{"compound": "La3ScO6", "space_group": "R3", "method": "HSE06", "volume per atom [Å3/atom]": 15.7}
{"compound": "tetragonal Sc4TiIn5 intermetallic", "space_group": "#123", "system": "(110) surface, 4.4 Å thick", "method": "LDA", "remark": "doubtful: it includes the strain energy of another functional's geometry", "surface energy [J/m^2]": 1.28}
{"compound": "trigonal Ag5Cu4 intermetallic", "space_group": "#157", "system": "neutral Cu on the Ag site (next to 6 Ag and 6 Cu), simulation box of 27 atoms", "method": "HSE06", "remark": "doubtful", "mean density of states in a window of roughly ±0.4 eV centred on EF [states/eV per atom]": 0.256}
{"compound": "hexagonal yttrium tantalum nitride YTaN2(11-20) slab", "space_group": "#194", "system": "4.7 Å thick", "method": "PBEsol", "calculated electronic band gap [eV]": 0.00}
{"compound": "orthorhombic In2CrTeO8", "space_group": "#65", "method": "r2SCAN", "volume per atom [Å3/atom]": 11.7}
{"compound": "monoclinic InGa5Se5S", "space_group": "#8", "system": "two-dimensional structure, number of layers: 1", "method": "r2SCAN+D3(BJ)", "formation energy from the elements [eV/atom]": -0.64}
{"compound": "hexagonal ordered Li3As0.5Sb0.5", "space_group": "#187", "system": "neutral Li-site vacancy (next to 3 Sb), simulation box of 24 atoms", "method": "PBEsol", "remark": "doubtful", "total magnetic moment per cell [μ_B]": 0.086, "highest spin moment of any atom [μ_B]": 0.010}
{"compound": "trigonal barium titanium molybdenum oxide Ba3Ti2MoO9", "space_group": "#164", "system": "neutral Ba-site vacancy (site 1 of 2), relative to the pure elements, supercell of 30 atoms", "method": "PBEsol", "defect formation energy [eV]": 4.82}